First-principles data

Formula  Space group  Case  Functional  Remark  Result
Ga2SbAs  Cm  -  DFT (PBEsol)  -  volume 25.5 Å³/atom
MnCu2O5  C2/m  neutral O vacancy (2-fold site), 32-atom cell, from the pure elements  DFT (PBEsol)  doubtful  defect formation energy 3.13 eV
CsCoF3  P6_3/mmc, #194  (11-20)-oriented surface, 12.5 Å film  SevenNet-0 (machine-learned potential)  -  surface energy 0.21 J/m2
CaIr2RhAl4  R-3m  (10-10) surface, 6.1 Å film  r2SCAN meta-GGA  -  mean distance to the nearest neighbour 2.519 Å; distance between the film's outermost nuclei 8.565 Å; shortest distance between two atoms 2.407 Å
TaTi2O6  P4_2/mnm, #136  -  r²SCAN+D3(BJ)-ATM  -  energy of formation -3.24 eV/atom
RbAgO2  Pmmm, #47  Ag_i^{0} defect, 32-atom cell  DFT (PBEsol)  doubtful: the moment doesn't fit the electron count, so bands are partly filled on this k-mesh  net spin moment of the cell 0.852 μB; largest spin moment on one atom 0.066 μB
LaYO3  C2/m  -  MS-PBEl  -  calculated band gap 4.34 eV
Ta5MoN6  P31m, #157  H_i^{0} defect, 36-atom cell, from the pure elements  HSE06 hybrid DFT  doubtful: it includes the strain energy of another functional's geometry  defect formation energy 1.18 eV
VMoF6  R-3, #148  -  HISS  -  largest spin moment on one atom 2.038 μB
Cd2ZrScBi2  P-4m2, #115  -  SCAN  -  calculated band gap 0.00 eV
Y4Sb3Bi  Pm-3m, #221  Se_Bi defect, 1 in 4  rMS-RPBEl  doubtful: it includes the strain energy of another functional's geometry  substitution energy -1.84 eV
CaTlTeI  R3m, #160  -  rVV10  -  bulk modulus 23 GPa